Simulation summary

[DFT (r2SCAN)] ZrTa2 (P63/mmc), (10-10) surface, 14.4 Å film: vacuum work function = 3.9 eV
[DFT (r2SCAN)] CRb (Pnma), (010) surface plane, 4.7 Å film: E_vac − E_VBM = 2.9 eV
[GW (G0W0@r2SCAN)] BaGe3Se3Te (Cm): calculated bandgap energy = 0.8 eV
[DFT (r2SCAN)] Ir5TaW4 (P4/mmm), (110) surface plane, 3.9 Å film: average nearest-neighbor distance ⟨dNN⟩ = 2.557 angstrom, slab thickness between the outermost nuclei = 2.466 angstrom, min. internuclear distance = 2.517 angstrom
[hybrid DFT (HSE06)] Ag4Al6Ca (P-6m2), Cu_{Ag} (9-fold site), 1 in 12 (remark: doubtful: it includes the strain energy of another functional's geometry): substitution energy = -0.6 eV
[hybrid DFT (HSE06)] FeNiTi4, film with its surfaces parallel to the (110) planes, about 8 Å thick, with Cr for the outermost Fe: calculated bandgap energy = 0.0 eV
[DFT (r2SCAN)] AsIn3P2 (Cc), (010) surface plane, 18.9 Å film: E_vac − E_VBM = 5.3 eV
[DFT (r2SCAN)] GeP, P_{Ge}^× in a sheet, 48-atom cell, P-rich: defect formation energy = 1.2 eV